Calculated properties

(100) Hf<sub>3</sub>NbCN<sub>2</sub> surface (space group Imm2), slab thickness = 11.1 Å by HSE => work function 3.02 eV
Bi2O2ClBr (space group P4mm), Pb substituting for Bi (site 2 of 2), 1 in 8 by rev-vdW-DF2 => net μ<sub>spin</sub> per cell 0.947 μ_B, maximum local spin moment 0.170 μ_B
Sr<sub>2</sub>AuAl<sub>7</sub> (space group P4mm), Ni substituting for Al (Ni<sub>Al</sub>) (site 1 of 5), 1-in-28 replacement by GGA-PBEsol => substitution energy -0.06 eV
Mg4Ac4Ge4I3Br (space group Pm) by PET-OMat-S (machine-learned potential) (remark: doubtful: it includes the strain energy of another functional's geometry) => enthalpy of formation -1.01 eV/atom